{"formula": "adsorbed RuO(OH) on Ru(0001)", "xc": "r²SCAN+rVV10//rev-vdW-DF2", "remark": "the same calculation in rev-vdW-DF2 missed its lab check", "formation energy relative to Ru(s), H₂O(g) and H₂(g) [eV]": 0.33}
{"formula": "SiHBr₂* on Si-terminated C54-TiSi₂(111)", "xc": "r²SCAN+rVV10//rev-vdW-DF2", "remark": "the same calculation in rev-vdW-DF2 missed its lab check", "reaction energy to form it from the gases HBr, SiH₄ and H₂ [eV]": -2.39}
{"formula": "O vacancy near the interface between amorphous HfO₂ and monolayer WSe₂, HfO₂ on top", "case": "3-coordinate site (bonded to Hf) in a-HfO₂, 2.0 Å away from interface 2, electron chemical potential at the single-layer WSe₂ VBM, O₂ molecules as reservoir", "xc": "HISS", "remark": "one site in one model; the defect moves or rebonds away from this site; not checked against measurements", "defect formation energy E_f for q = 0 [eV]": 4.26}
{"formula": "Ir(CH₂CHCH₂)(CO) adspecies on the Si-terminated (011) surface of IrSi (cell axes b < a < c)", "xc": "RPBE//rev-vdW-DF2", "remark": "the same calculation in rev-vdW-DF2 missed its lab check", "ΔEf [Ir(s), CH₄(g), H₂O(g), H₂(g) reference] [eV]": 4.59}
{"formula": "Co(NO)(ads) on CoSi₂(111) with Si termination", "xc": "r²SCAN+rVV10//rev-vdW-DF2", "remark": "the same calculation in rev-vdW-DF2 missed its lab check", "ΔEf [Co(s), NH₃(g), H₂O(g), H₂(g) reference] [eV]": 1.59}
{"formula": "molecular O₂ trapped interstitially in an amorphous In/Ga/Zn oxide, In:Ga:Zn = 2:3:1", "case": "for EF at the CB minimum and a reservoir of O₂ gas, at the edge of a void where it settles at charge 0 as triplet O₂ with a 2.53 Å O–In bond, the remaining O having zero metal coordination", "xc": "HSE06 (relaxed in HSE06)", "remark": "a learned potential made the glass; not checked against measurements, and a related check on crystals missed; without dispersion; one site in one model", "E^f (q = 0) [eV]": 1.04, "E^f (q = -1) [eV]": 0.05, "E^f (q = -2) [eV]": -0.64}
{"formula": "peroxide defect formed by hole self-trapping (charge state +2) in low-density a-InGaZnO₄ (5.53 g/cm³)", "case": "mean value for sites at the upper valence band edge, Fermi level at Ec, measured from the defect-free film", "xc": "r²SCAN", "remark": "a learned potential made the glass; not checked against measurements, and a related check on crystals missed", "E^f (q = +2) [eV]": 3.16}
{"formula": "CH3NCH2CHN(CH2)CH3 adsorbed on Ni/Si-terminated NiSi(111)", "xc": "optB88-vdW//rev-vdW-DF2", "remark": "the same calculation in rev-vdW-DF2 missed its lab check", "reaction energy to form it from the gases CH₄, NH₃ and H₂ [eV]": 3.55}
{"formula": "adsorbed SiCl on Mo(321)", "xc": "optB88-vdW//rev-vdW-DF2", "remark": "the same calculation in rev-vdW-DF2 missed its lab check; some starts fell apart, so it may be short-lived", "reaction energy to form it from the gases SiH₄, HCl and H₂ [eV]": -2.71}
{"formula": "Ta(HN(CH3)2)(NH2) adsorbed on N-terminated ε-TaN(10-11)", "xc": "RPBE//rev-vdW-DF2", "remark": "the same calculation in rev-vdW-DF2 missed its lab check", "ΔEf [Ta(s), CH₄(g), NH₃(g), H₂(g) reference] [eV]": 1.12}
{"formula": "adsorbed CH₃CH(CH₃)O on N/Ti-terminated TiN(100)", "xc": "r²SCAN+rVV10//rev-vdW-DF2", "remark": "the same calculation in rev-vdW-DF2 missed its lab check", "reaction energy to form it from the gases CH₄, H₂O and H₂ [eV]": 0.87}
{"formula": "adsorbed CH₃CHC on Al/Co-terminated CoAl(110)", "xc": "r²SCAN+rVV10//rev-vdW-DF2", "remark": "the same calculation in rev-vdW-DF2 missed its lab check; the slab's lower magnetic state isn't used", "energy of formation from CH₄(g) and H₂(g) [eV]": 2.37}
{"formula": "cyclo[C(CH)CHCHCHCH]* on Ir(111)", "xc": "rev-vdW-DF2", "remark": "this method missed its lab check", "energy of formation from CH₄(g) and H₂(g) [eV]": 5.20}
{"formula": "RhO(N,N'-dimethylacetamidinate) adsorbed on Rh(111)", "case": "Me-amd: N,N'-dimethylacetamidinate", "xc": "RPBE//rev-vdW-DF2", "remark": "the same calculation in rev-vdW-DF2 missed its lab check", "formation energy E_f with respect to solid rhodium and gaseous CH₄, NH₃, H₂O and H₂ [eV]": 7.34}
{"formula": "Cl occupying the oxygen site in amorphous 1:1:2 In-Ga-Zn oxide", "case": "average over 3 sites with 1 In and 2 Zn in the defect anion's first shell, εF at the CBM, chemical potentials ½E(Cl₂) and ½E(O₂)", "xc": "HSE06", "remark": "a learned potential made the glass; not checked against measurements", "E^f (q = +1) [eV]": 1.67}
{"formula": "an O vacancy in amorphous In-Ga-Zn oxide (In:Ga:Zn = 2:1:1)", "case": "mean over 4 sites with 1 In + 1 Ga + 1 Zn around the O site, Fermi level at the conduction band minimum, against ½O2", "xc": "HSE06", "remark": "a learned potential made the glass; not checked against measurements; some of its traps are shallow in r2SCAN, and may ionise in a larger cell", "E^f (q = 0) [eV]": 3.30}
{"formula": "adsorbed CH₃C(O)₂CHC(CH₃)O on Ni(111)", "xc": "optB88-vdW//rev-vdW-DF2", "remark": "the same calculation in rev-vdW-DF2 missed its lab check; some starts fell apart, so it may be short-lived", "reaction energy to form it from the gases CH₄, H₂O and H₂ [eV]": 5.04}
{"formula": "BOC(CH3)(CHC(CH3)(O)) adsorbed on Co(0001)", "xc": "optB88-vdW//rev-vdW-DF2", "remark": "the same calculation in rev-vdW-DF2 missed its lab check; some starts fell apart, so it may be short-lived", "E_f (vs. BH₃(g), H₂O(g), CH₄(g), H₂(g)) [eV]": 2.82}
{"formula": "N on O's site in amorphous In-Ga-Zn oxide (In:Ga:Zn = 4:1:1)", "case": "at an O site originally bonded to In at 2.04 Å, In at 2.09 Å, In at 2.12 Å, Fermi level at the conduction band minimum, against ½N2 and ½O2", "xc": "r²SCAN", "remark": "a learned potential made the glass; not checked against measurements, and a related check on crystals missed; one site in one model", "E^f (q = +1) [eV]": 4.99, "E^f (q = -1) [eV]": 4.64}
{"formula": "O interstitial in amorphous Ga-Zn-O (Ga:Zn = 1:2)", "case": "at a site where it rests at charge 0 as a peroxide ion, with O bonded to Zn at 1.97 Å, Ga at 2.21 Å, Zn at 2.24 Å, and O bonded to Zn at 1.93 Å, Zn at 2.00 Å, Fermi level at the conduction band minimum, against ½O2", "xc": "r²SCAN", "remark": "a learned potential made the glass; not checked against measurements, and a related check on crystals missed; one site in one model", "E^f (q = 0) [eV]": 0.78}
{"formula": "SiI₂OCH(CH₂N(CH₃)₂)(CH₃) adsorbate on Si-terminated NiSi₂(111)", "xc": "optB88-vdW//rev-vdW-DF2", "remark": "the same calculation in rev-vdW-DF2 missed its lab check", "formation energy (against CH4(g), NH3(g), H2O(g), SiH4(g), HI(g) and H2(g)) [eV]": 0.19}
{"formula": "adsorbed Rh(CO)₂ on Al/Rh-terminated RhAl(110)", "xc": "rev-vdW-DF2", "remark": "this method missed its lab check", "ΔEf [Rh(s), CH₄(g), H₂O(g), H₂(g) reference] [eV]": 2.24}
{"formula": "adsorbed HfNCl on Hf/N-terminated HfN(100)", "xc": "r²SCAN+rVV10//rev-vdW-DF2", "remark": "the same calculation in rev-vdW-DF2 missed its lab check", "ΔEf [Hf(s), HCl(g), NH₃(g), H₂(g) reference] [eV]": -2.86}
{"formula": "Cl on O's site in amorphous In-Ga-Zn oxide (In:Ga:Zn = 5:1:6)", "case": "at an O site originally bonded to Zn at 1.90 Å, Zn at 1.93 Å, In at 2.09 Å, Fermi level at the conduction band minimum, against ½Cl2 and ½O2", "xc": "DD-PBE0", "remark": "a learned potential made the glass; not checked against measurements; one site in one model; the ion has left its site, so it's more like an interstitial near a neutral vacancy; includes a lasting rearrangement of the glass", "E^f (q = -1) [eV]": 3.00}